r²SCAN+U run on triclinic La₃Cu₂₈NbO₄₈ in P1 finished: E_form = -0.9 eV/atom
r²SCAN+rVV10 run on Tl3NdS3 in P21/m finished: compression modulus = 22 GPa
DFT (r2SCAN) run on trigonal CdSb₂O₆ in P-31m finished: density = 6.49 g/cm3, energy above the lowest-energy combination of other phases = -47 meV atom⁻¹, atomisation energy per atom = 4.12 eV/atom
DFT (r2SCAN) run on monoclinic Ba₂O(SO₄) in P2₁/c finished: compression modulus = 44 GPa
DFT (r2SCAN) run on spinel magnesium thiochromite finished: compression modulus = 88 GPa
DFT (PBEsol) run on antiperovskite Ni₃InN finished: V/N = 11 Å^3/atom
DFT (r2SCAN) run on rhombohedral K₆PdSi₂ in R-3m, (0001) facet finished: E_vac − E_F = 1.8 eV
RPBE run on tetragonal HfCu₆Si₂ in P4/mmm, (112) facet finished: E_ad of H using RPBE = -0.214 eV